First-principles data

## SiO2 on Si0.75Ge0.25(110) strained to Si, Si dangling bond (backed by two O and one Si) with added F (charge 0; 1.7 Å into the amorphous SiO2 from the interface; nearest its centre are F at 0.8 Å, Si at 0.8 Å and O at 2.0 Å) in a stack
PBEsol on HSE06 geometries results
remark: atoms' shifts narrowly missed their lab check; one small model of the interface
O 1s ΔBE due to the defect (initial state, single atom, r = 4.2 Å from the defect centre): 0.04 eV
O 1s ΔBE due to the defect (initial state, single atom, r = 4.3 Å from the defect centre): -0.04 eV
O 1s ΔBE due to the defect (initial state, single atom, r = 4.4 Å from the defect centre): 0.01 eV
Si 2p ΔBE due to the defect (initial state, single atom, r = 4.4 Å from the defect centre): -0.04 eV

## all-amorphous HfO2-on-In2O3 stack, interstitial H (charge +1; 2.1 Å into the amorphous In2O3 from the interface; nearest its centre are H at 0.0 Å, O at 1.0 Å and O at 2.0 Å) in a stack
PBEsol on HSE06 geometries results
remark: atoms' shifts narrowly missed their lab check; one small model of the interface
O 1s ΔBE due to the defect (initial state, single atom, r = 2.8 Å from the defect centre): 0.17 eV
O 1s ΔBE due to the defect (initial state, single atom, r = 2.9 Å from the defect centre): 0.38 eV
Hf 4f ΔBE due to the defect (initial state, single atom, r = 3.0 Å from the defect centre): 0.19 eV
O 1s ΔBE due to the defect (initial state, single atom, r = 3.2 Å from the defect centre): 0.21 eV
Hf 4f ΔBE due to the defect (initial state, single atom, r = 3.2 Å from the defect centre): 0.08 eV
O 1s ΔBE due to the defect (initial state, single atom, r = 3.3 Å from the defect centre): 0.13 eV

## SiO2 on Si(001), Si dangling bond (backed by three Si) (charge -1; 0.5 Å into the Si from the interface; nearest its centre are Si at 0.0 Å, Si at 2.3 Å and Si at 2.4 Å) in a stack
PBEsol on HSE06 geometries results
remark: atoms' shifts narrowly missed their lab check; one small model of the interface
defect-induced initial-state O 1s binding-energy shift averaged over 2 atoms 3.9 Å from the defect center: -0.29 eV
Si 2p ΔBE due to the defect (initial state, single atom, r = 4.0 Å from the defect centre): -0.38 eV

## SiO2 on the polar faces of GaN, Ga dangling bond (backed by three N) with Si in place of the Ga (charge +1; spin moment 1 μB; 0.8 Å into the GaN from the interface at the Ga face (0001) of GaN; nearest its centre are Si at 0.0 Å, N at 1.8 Å and N at 1.8 Å) in a stack
PBEsol on HSE06 geometries results
remark: atoms' shifts narrowly missed their lab check; one small model of the interface
O 1s ΔBE due to the defect (initial state, single atom, r = 3.2 Å from the defect centre): 0.68 eV
Ga 2p ΔBE due to the defect (initial state, single atom, r = 3.3 Å from the defect centre): 0.63 eV
N 1s ΔBE due to the defect (initial state, single atom, r = 3.6 Å from the defect centre): 0.48 eV

## amorphous Al2O3 on amorphous InGaZnO4, O vacancy with 2 N in place of 2 O beside it (charge +2; 0.6 Å into the amorphous Al2O3 from the interface; nearest its centre are N at 0.5 Å, N at 1.1 Å and Al at 1.8 Å) in a stack
PBEsol on HSE06 geometries results
remark: atoms' shifts narrowly missed their lab check; one small model of the interface; includes a wider rearrangement of the stack; an unsure alignment; atoms move off their sites
O 1s ΔBE due to the defect (initial state, single atom, r = 2.7 Å from the defect centre): 0.31 eV
Al 2p ΔBE due to the defect (initial state, single atom, r = 2.7 Å from the defect centre): 0.28 eV
In 3d ΔBE due to the defect (initial state, single atom, r = 2.8 Å from the defect centre): 0.42 eV
O 1s ΔBE due to the defect (initial state, single atom, r = 3.1 Å from the defect centre): 0.70 eV
O 1s ΔBE due to the defect (initial state, single atom, r = 3.3 Å from the defect centre): 0.44 eV
O 1s ΔBE due to the defect (initial state, single atom, r = 3.4 Å from the defect centre): 0.63 eV

## Si0.75Ge0.25(001) channel strained to Si with HfO2/SiO2 as gate dielectric, interstitial H (charge +1; 2.8 Å into the amorphous SiO2 from the SiO2/HfO2 interface nearest the channel's lower face; nearest its centre are H at 0.0 Å, O at 1.0 Å and O at 1.8 Å) in a stack
PBEsol on HSE06 geometries results
remark: atoms' shifts narrowly missed their lab check; one small model of the interface; the alloy is an ordered stand-in
O 1s ΔBE due to the defect (initial state, single atom, r = 1.0 Å from the defect centre): 2.23 eV
O 1s ΔBE due to the defect (initial state, single atom, r = 1.8 Å from the defect centre): 0.82 eV
Si 2p ΔBE due to the defect (initial state, single atom, r = 2.3 Å from the defect centre): 0.89 eV
O 1s ΔBE due to the defect (initial state, single atom, r = 2.5 Å from the defect centre): 0.56 eV
Si 2p ΔBE due to the defect (initial state, single atom, r = 2.7 Å from the defect centre): 0.34 eV
O 1s ΔBE due to the defect (initial state, single atom, r = 2.7 Å from the defect centre): 0.39 eV

## all-amorphous HfO2-on-SiO2 stack, O vacancy with added H (charge -1; 1.6 Å into the amorphous HfO2 from the interface; nearest its centre are H at 0.0 Å, Hf at 2.0 Å and Hf at 2.0 Å) in a stack
PBEsol on HSE06 geometries results
remark: atoms' shifts narrowly missed their lab check; one small model of the interface; includes a wider rearrangement of the stack; atoms move off their sites
O 1s ΔBE due to the defect (initial state, single atom, r = 3.7 Å from the defect centre): -0.50 eV
O 1s ΔBE due to the defect (initial state, single atom, r = 3.9 Å from the defect centre): -0.42 eV

## Hf0.5Zr0.5O2/SiO2 on Si(001), O vacancy (charge +2; 1.7 Å into the amorphous SiO2 from the SiO2/Hf0.5Zr0.5O2 interface nearest the channel's lower face; nearest its centre are O at 2.4 Å, Si at 2.5 Å and O at 2.6 Å) in a stack
PBEsol on HSE06 geometries results
remark: atoms' shifts narrowly missed their lab check; one small model of the interface
O 1s ΔBE due to the defect (initial state, single atom, r = 2.4 Å from the defect centre): 0.93 eV
Si 2p ΔBE due to the defect (initial state, single atom, r = 2.5 Å from the defect centre): 0.86 eV
change in O 1s binding energy on introducing the defect (initial-state model, single atom, lower in value of 2 kinds of site 2.6 Å from the defect centre): 0.49 eV
initial-state O 1s core-level shift (CLS) in binding energy due to the defect for a single atom at 2.6 Å from its centre (higher in value of 2 inequivalent sites there): 0.85 eV
Si 2p ΔBE due to the defect (initial state, single atom, r = 2.6 Å from the defect centre): 0.40 eV
O 1s ΔBE due to the defect (initial state, single atom, r = 2.7 Å from the defect centre): 0.54 eV

## all-amorphous ZrO2-on-Al2O3 stack, O vacancy (charge +2; 1.9 Å into the amorphous ZrO2 from the interface; nearest its centre are O at 0.8 Å, Zr at 2.1 Å and Zr at 2.2 Å) in a stack
PBEsol on HSE06 geometries results
remark: atoms' shifts narrowly missed their lab check; one small model of the interface; includes a wider rearrangement of the stack; atoms move off their sites; the defect has rebonded away from its first site
O 1s ΔBE due to the defect (initial state, single atom, r = 3.5 Å from the defect centre): 0.36 eV
O 1s ΔBE due to the defect (initial state, single atom, r = 3.6 Å from the defect centre): 0.18 eV
Zr 3d ΔBE due to the defect (initial state, single atom, r = 3.6 Å from the defect centre): 0.44 eV
Al 2p ΔBE due to the defect (initial state, single atom, r = 3.6 Å from the defect centre): 0.25 eV
Zr 3d ΔBE due to the defect (initial state, single atom, r = 3.7 Å from the defect centre): 0.20 eV

## all-amorphous SiO2-on-InGaZnO4 stack, interstitial H (charge +1; 2.5 Å into the amorphous InGaZnO4 from the interface; nearest its centre are H at 0.0 Å, O at 1.0 Å and O at 1.7 Å) in a stack
PBEsol on HSE06 geometries results
remark: atoms' shifts narrowly missed their lab check; one small model of the interface
O 1s ΔBE due to the defect (initial state, single atom, r = 1.0 Å from the defect centre): 0.76 eV
O 1s ΔBE due to the defect (initial state, single atom, r = 1.7 Å from the defect centre): 0.63 eV
change in Zn 2p binding energy on introducing the defect (initial-state model, single atom, lower in value of 2 kinds of site 2.5 Å from the defect centre): 0.17 eV
initial-state Zn 2p core-level shift (CLS) in binding energy due to the defect for a single atom at 2.5 Å from its centre (higher in value of 2 inequivalent sites there): 0.26 eV
Zn 2p ΔBE due to the defect (initial state, single atom, r = 2.6 Å from the defect centre): 0.19 eV
In 3d ΔBE due to the defect (initial state, single atom, r = 2.6 Å from the defect centre): 0.22 eV

## a-Al2O3 on bixbyite-type In2O3(001), O vacancy with 2 N in place of 2 O beside it (charge +4; 0.9 Å into the amorphous Al2O3 from the interface; nearest its centre are N at 0.9 Å, N at 1.1 Å and In at 2.3 Å) in a stack
PBEsol on HSE06 geometries results
remark: atoms' shifts narrowly missed their lab check; one small model of the interface; includes a wider rearrangement of the stack; atoms move off their sites
O 1s ΔBE due to the defect (initial state, single atom, r = 3.5 Å from the defect centre): 0.68 eV
Al 2p ΔBE due to the defect (initial state, single atom, r = 3.5 Å from the defect centre): 0.48 eV
O 1s ΔBE due to the defect (initial state, single atom, r = 3.7 Å from the defect centre): 1.18 eV
Al 2p ΔBE due to the defect (initial state, single atom, r = 3.8 Å from the defect centre): 1.22 eV
O 1s ΔBE due to the defect (initial state, single atom, r = 3.8 Å from the defect centre): 0.60 eV
O 1s ΔBE due to the defect (initial state, single atom, r = 3.9 Å from the defect centre): 1.89 eV

## nitrided SiO2 on the (0001) and (000-1) faces of 4H-SiC, C dangling bond (backed by three Si) with added F (charge 0; 0.2 Å into the 4H-SiC from the interface at the C face (000-1) of 4H-SiC; nearest its centre are C at 0.7 Å, F at 0.7 Å and Si at 2.1 Å) in a stack
PBEsol on HSE06 geometries results
remark: atoms' shifts narrowly missed their lab check; one small model of the interface
initial-state O 1s core-level shift (CLS) in binding energy due to the defect for a single atom at 2.9 Å from its centre (higher in value of 2 inequivalent sites there): -0.05 eV
Si 2p ΔBE due to the defect (initial state, single atom, r = 3.0 Å from the defect centre): -0.07 eV
N 1s ΔBE due to the defect (initial state, single atom, r = 3.1 Å from the defect centre): 0.04 eV
C 1s ΔBE due to the defect (initial state, single atom, r = 3.1 Å from the defect centre): 0.04 eV
Si 2p ΔBE due to the defect (initial state, single atom, r = 3.1 Å from the defect centre): -0.11 eV
O 1s ΔBE due to the defect (initial state, single atom, r = 3.2 Å from the defect centre): -0.04 eV

## W(110)/a-HfO2/W(110) MIM structure with 6.2 added oxygen atoms per nm², interstitial O (1.4 Å outside the electrode's outer plane; nearest its centre are O at 0.0 Å, W at 2.1 Å and W at 2.2 Å) in a stack
PBEsol on r2SCAN geometries results
remark: atoms' shifts narrowly missed their lab check; one small model of the interface; the stack has a lower, rebuilt form
O 1s ΔBE due to the defect (initial state, single atom, r = 2.7 Å from the defect centre): 0.02 eV
defect-induced initial-state O 1s binding-energy shift averaged over 2 atoms 3.1 Å from the defect center: 0.04 eV
W 4f ΔBE due to the defect (initial state, single atom, r = 3.2 Å from the defect centre): -0.05 eV
O 1s ΔBE due to the defect (initial state, single atom, r = 3.3 Å from the defect centre): 0.05 eV
Hf 4f ΔBE due to the defect (initial state, single atom, r = 3.5 Å from the defect centre): 0.01 eV
W 4f ΔBE due to the defect (initial state, single atom, r = 3.6 Å from the defect centre): 0.05 eV

## all-amorphous Al2O3-on-InGaZn4O7 stack, C on O's site with added H (charge +7; 2.8 Å into the amorphous InGaZn4O7 from the interface; nearest its centre are O at 0.9 Å, C at 1.3 Å and H at 1.3 Å) in a stack
PBEsol on HSE06 geometries results
remark: atoms' shifts narrowly missed their lab check; one small model of the interface; includes a wider rearrangement of the stack; an unsure alignment; atoms move off their sites
O 1s ΔBE due to the defect (initial state, single atom, r = 3.4 Å from the defect centre): 0.81 eV
Zn 2p ΔBE due to the defect (initial state, single atom, r = 3.6 Å from the defect centre): 0.77 eV
Zn 2p ΔBE due to the defect (initial state, single atom, r = 3.7 Å from the defect centre): 0.83 eV
Zn 2p ΔBE due to the defect (initial state, single atom, r = 4.1 Å from the defect centre): 1.58 eV
Zn 2p ΔBE due to the defect (initial state, single atom, r = 4.2 Å from the defect centre): 0.79 eV

## amorphous Al2O3 on amorphous InGa3Zn2O8, O vacancy with added 2 H (charge +4; 0.4 Å into the amorphous Al2O3 from the interface; nearest its centre are H at 2.1 Å, Ga at 2.3 Å and O at 2.4 Å) in a stack
PBEsol on HSE06 geometries results
remark: atoms' shifts narrowly missed their lab check; one small model of the interface; includes a wider rearrangement of the stack; an unsure alignment; the passivant doesn't stay bonded at the defect
O 1s ΔBE due to the defect (initial state, single atom, r = 4.8 Å from the defect centre): -0.02 eV
Ga 2p ΔBE due to the defect (initial state, single atom, r = 5.0 Å from the defect centre): 0.43 eV

## amorphous Al2O3 on single-layer WSe2, O dangling bond (backed by one Al) (charge -1; 1.7 Å into the amorphous Al2O3 from the interface; nearest its centre are O at 0.0 Å, H at 1.0 Å and Al at 1.8 Å) in a stack
PBEsol on HSE06+D3(BJ) geometries results
remark: atoms' shifts narrowly missed their lab check; one small model of the interface; includes a wider rearrangement of the stack; a bond of the stack has broken; the defect has rebonded away from its first site
O 1s ΔBE due to the defect (initial state, single atom, r = 3.3 Å from the defect centre): -0.56 eV
O 1s ΔBE due to the defect (initial state, single atom, r = 3.4 Å from the defect centre): -0.42 eV
Al 2p ΔBE due to the defect (initial state, single atom, r = 3.4 Å from the defect centre): -0.38 eV

## Al2O3 on In0.5Ga0.5As(001) with cation termination, Ga dangling bond (backed by two As and one O) with Si in place of the Ga (charge 0; 0.2 Å into the In0.5Ga0.5As from the interface; nearest its centre are Si at 0.0 Å, O at 1.7 Å and As at 2.5 Å) in a stack
PBEsol on HSE06 geometries results
remark: atoms' shifts narrowly missed their lab check; one small model of the interface; the alloy is an ordered stand-in
O 1s ΔBE due to the defect (initial state, single atom, r = 1.7 Å from the defect centre): 0.58 eV
As 3d ΔBE due to the defect (initial state, single atom, r = 2.5 Å from the defect centre): 0.01 eV
As 3d ΔBE due to the defect (initial state, single atom, r = 2.7 Å from the defect centre): 0.00 eV
Al 2p ΔBE due to the defect (initial state, single atom, r = 2.9 Å from the defect centre): 0.26 eV
O 1s ΔBE due to the defect (initial state, single atom, r = 3.2 Å from the defect centre): 0.11 eV
O 1s ΔBE due to the defect (initial state, single atom, r = 3.6 Å from the defect centre): 0.08 eV

## HfO2 on Si(001) with an interfacial SiO2 layer, O vacancy (charge 0; 1.1 Å into the amorphous HfO2 from the SiO2/HfO2 interface nearest the channel's upper face; nearest its centre are Hf at 2.0 Å, Hf at 2.1 Å and Hf at 2.2 Å) in a stack
PBEsol on HSE06 geometries results
remark: atoms' shifts narrowly missed their lab check; one small model of the interface
O 1s ΔBE due to the defect (initial state, single atom, r = 3.4 Å from the defect centre): -0.02 eV
O 1s ΔBE due to the defect (initial state, single atom, r = 3.5 Å from the defect centre): 0.00 eV
Si 2p ΔBE due to the defect (initial state, single atom, r = 3.6 Å from the defect centre): 0.04 eV